Simulation summary

Q: What does harmonic transition-state theory on optB88-vdW//rev-vdW-DF2 give for the reaction Al(CH3)* → Al* + CH3* on W(110) (remark: the same calculation in rev-vdW-DF2 missed its lab check on barriers; no saddle, as the path falls straight to the products)?
A: The log10 of the forward rate constant in s⁻¹ (200 °C) is 3.8, the log10 of the forward rate constant in s⁻¹ (300 °C) is 5.0, the log10 of the forward rate constant in s⁻¹ (400 °C) is 5.9 and the log10 of the backward rate constant in s⁻¹ (300 °C, per site at unit coverages) is 7.0.

Task: estimate the rev-vdW-DF2 result for Rh(C2H4)(CO)2* on Al/Rh-terminated RhAl(110).
Answer: net Bader charge on the adsorbate -0.96 e, work function change on adsorption (one adsorbate per 1.01 nm²) -0.06 eV and highest harmonic wavenumber of the adsorbate 3154 cm-1

Q: What does r2SCAN on r2SCAN+rVV10 geometries give for an F atom (bonded to B, and to Ir of the surface) of intact adsorbed BF3 on Ir(111) surface with a 1/4 ML (2×2) oxygen overlayer in fcc hollow sites (surface coverage 0.98 nm⁻²) (remark: a bond of the surface opens)?
A: The Bader charge of F (ground state) is -0.75 e, the Bader charge of F (with the core hole, counting its charge) is -0.05 e and the adsorbate's gain of Bader electrons with the core hole (which overstates the charge transfer) is 0.29.

Q: What does transition-state theory on HSE06-D3(BJ)//r2SCAN+rVV10 give for the reaction O-H* + GeCl4 → O-GeCl3* + HCl on dehydrated surface of amorphous SiO2 bearing strained, exposed Si centers and 1.4 free OH groups per square nanometer (cell footprint 1.45 nm², gas pressure set to 10 Pa) (remark: r2SCAN+rVV10 missed its lab check on sticking probabilities; one patch of a glass that a learned potential made; the slab has a lower form)?
A: The log10 of the net rate per site in s⁻¹, ignoring competing reactions (150 °C) is -6.0, the log10 of the net rate per site in s⁻¹, ignoring competing reactions (250 °C) is -5.0, the log10 of the net rate per site in s⁻¹, ignoring competing reactions (350 °C) is -4.2 and the log10 of the net rate per site in s⁻¹, ignoring competing reactions (450 °C) is -3.7.